{"formula": "ferroelectric o-phase (Pca21) Hf0.5Zr0.5O2 (001) layer between two grounded W (110) contacts", "case": "8 cation planes thick, ordered alloy, bcc W strained to fit the film, abrupt single-domain model, polarization counted from cubic fluorite, with 1/6 O added for each outermost cation at its top interface, polarized away from the top interface, planes counted from the interface that the polarization points away from", "xc": "r²SCAN+rVV10", "remark": "not checked against measurements", "out-of-plane polar offset Δz(cation–anion) at cation plane 2 [Å]": 0.30, "out-of-plane polar offset Δz(cation–anion) at cation plane 3 [Å]": 0.31, "out-of-plane polar offset Δz(cation–anion) at cation plane 4 [Å]": 0.31, "out-of-plane polar offset Δz(cation–anion) at cation plane 5 [Å]": 0.31, "out-of-plane polar offset Δz(cation–anion) at cation plane 6 [Å]": 0.32, "out-of-plane polar offset Δz(cation–anion) at cation plane 7 [Å]": 0.32}
{"formula": "polar Pca2_1 Hf0.5Zr0.5O2(001) slab between two RuAl(110) electrodes held at the same potential", "case": "8 cation planes thick, ordered alloy, CsCl-type RuAl strained to fit the film, abrupt single-domain model, polarization counted from cubic fluorite, polarized from bottom to top, with one O moved from the film's outermost layer into the electrode at the bottom interface, one per 79 Å², neutral cell, planes counted from the interface that the polarization points away from", "xc": "r²SCAN+rVV10", "remark": "not checked against measurements", "out-of-plane polar offset Δz(cation–anion) at cation plane 2 [Å]": 0.29, "out-of-plane polar offset Δz(cation–anion) at cation plane 3 [Å]": 0.29, "out-of-plane polar offset Δz(cation–anion) at cation plane 4 [Å]": 0.30, "out-of-plane polar offset Δz(cation–anion) at cation plane 5 [Å]": 0.30, "out-of-plane polar offset Δz(cation–anion) at cation plane 6 [Å]": 0.30, "out-of-plane polar offset Δz(cation–anion) at cation plane 7 [Å]": 0.31}
{"formula": "short-circuited TiN(111)/Hf0.5Zr0.5O2(001)/TiN(111) capacitor with a polar Pca2_1 film and Ti-terminated electrodes", "case": "8 cation planes thick, ordered alloy, rock-salt TiN strained to fit the film, abrupt single-domain model, polarization counted from cubic fluorite, polarized from bottom to top, with one O vacancy in the outermost layer at the top interface, one per 79 Å², neutral cell, planes counted from the interface that the polarization points away from", "xc": "r²SCAN+rVV10", "remark": "not checked against measurements; the film became distorted at an interface", "out-of-plane polar offset Δz(cation–anion) at cation plane 2 [Å]": 0.25, "out-of-plane polar offset Δz(cation–anion) at cation plane 3 [Å]": 0.26, "out-of-plane polar offset Δz(cation–anion) at cation plane 4 [Å]": 0.27, "out-of-plane polar offset Δz(cation–anion) at cation plane 5 [Å]": 0.26, "out-of-plane polar offset Δz(cation–anion) at cation plane 6 [Å]": 0.26, "out-of-plane polar offset Δz(cation–anion) at cation plane 7 [Å]": 0.17}
{"formula": "shorted Hf0.5Zr0.5O2-based FeCAP (Pca21 phase, (001) orientation) with WSi2(001) electrodes terminated by silicon", "case": "8 cation planes thick, ordered alloy, tetragonal WSi2 strained to fit the film, abrupt single-domain model, polarization counted from cubic fluorite, polarized from bottom to top, with one O moved from the film's outermost layer into the electrode at the bottom interface, one per 53 Å², neutral cell, planes counted from the interface that the polarization points away from", "xc": "r²SCAN+rVV10", "remark": "not checked against measurements", "out-of-plane polar offset Δz(cation–anion) at cation plane 2 [Å]": 0.33, "out-of-plane polar offset Δz(cation–anion) at cation plane 3 [Å]": 0.34, "out-of-plane polar offset Δz(cation–anion) at cation plane 4 [Å]": 0.34, "out-of-plane polar offset Δz(cation–anion) at cation plane 5 [Å]": 0.34, "out-of-plane polar offset Δz(cation–anion) at cation plane 6 [Å]": 0.35, "out-of-plane polar offset Δz(cation–anion) at cation plane 7 [Å]": 0.36}
{"formula": "ferroelectric o-phase (Pca21) Hf0.5Zr0.5O2 (001) layer between two grounded Rh (110) contacts", "case": "8 cation planes thick, ordered alloy, fcc Rh strained to fit the film, abrupt single-domain model, polarization counted from cubic fluorite, polarized from bottom to top, with one O vacancy in the outermost layer at the bottom interface, one per 79 Å², neutral cell, planes counted from the interface that the polarization points away from", "xc": "r²SCAN+rVV10", "remark": "not checked against measurements", "out-of-plane polar offset Δz(cation–anion) at cation plane 2 [Å]": 0.31, "out-of-plane polar offset Δz(cation–anion) at cation plane 3 [Å]": 0.32, "out-of-plane polar offset Δz(cation–anion) at cation plane 4 [Å]": 0.32, "out-of-plane polar offset Δz(cation–anion) at cation plane 5 [Å]": 0.32, "out-of-plane polar offset Δz(cation–anion) at cation plane 6 [Å]": 0.33, "out-of-plane polar offset Δz(cation–anion) at cation plane 7 [Å]": 0.35}